cubic MgVRuCo in F-43m, neutral Ru vacancy (Vac(Ru)), 32-site supercell, all Δμ = 0 relative to the elemental phases
functional: MACE-MPA-0 (machine-learned potential)
E_form: 1.31 eV

monoclinic YClBr2 in C2/m
functional: PET-OMat-S+D3(BJ) (machine-learned potential)
frequency of the lowest Γ-point optical mode (negative values denote imaginary frequencies): 40.62 1/cm

CdZn3O4 in R-3m, Al substituting for Zn (site 2 of 2), 16.7% Al
functional: PBEsol+D3
remark: doubtful
total spin moment m_s of the cell: 0.108 μ_B
maximum atom-resolved spin moment: 0.058 μ_B

tetragonal HfZrCu2Sn4 in P4mm, Sc at the Zr position (ScZr), site fraction 1/4
functional: PET-OMat-S (machine-learned potential)
ΔE_sub: -0.21 eV